Sc8C2N2Se3S in C2/m
functional: r2SCAN meta-GGA
shortest center-to-vertex distance in the N coordination polyhedron: 2.326 Å
first-shell N bond distance (max.): 2.358 Å

Y6N5F in C2/m
functional: r2SCAN meta-GGA
shortest center-to-vertex distance in the N coordination polyhedron: 2.321 Å
first-shell N bond distance (max.): 2.479 Å